Calculations on Nb2CrMn (Fm-3m) with r²SCAN yield a Poisson's ratio (Hill average) of 0.331, a longitudinal speed of sound in a polycrystal of 6.350 km/s, a transverse speed of sound in a polycrystal of 3.194 km/s and an elastic Debye temperature of 438.3 K.
Calculations on ZrAlSb2 (Amm2) with PBEsol yield a Poisson's ratio (Hill average) of 0.258, a longitudinal speed of sound in a polycrystal of 4.793 km/s, a transverse speed of sound in a polycrystal of 2.739 km/s and an elastic Debye temperature of 322.4 K.
With LDA, we obtain for TaW2Ru (F-43m) a Poisson's ratio (Hill average) of 0.319, a longitudinal speed of sound in a polycrystal of 5.188 km/s, a transverse speed of sound in a polycrystal of 2.678 km/s and an elastic Debye temperature of 360.1 K.
Calculations on Ba2ZnSi (Amm2) with PBEsol yield a Poisson's ratio (Hill average) of 0.303, a longitudinal speed of sound in a polycrystal of 2.837 km/s, a transverse speed of sound in a polycrystal of 1.508 km/s and an elastic Debye temperature of 158.8 K.